DFT results

gas-phase dissociation AlCl2(dmp) → AlCl(dmp) + Cl, dmp: 3-dimethylaminopropyl / B2GP-PLYP-D3(BJ)//ωB97X-D3(BJ) (remark: not checked against measurements) / BDE at 0 K: 5.41 eV
GeF2 + O channel of gas-phase GeOF2 dissociation / r2SCAN-D4//ωB97X-D3(BJ) (remark: not checked against measurements) / BDE at 0 K: 3.06 eV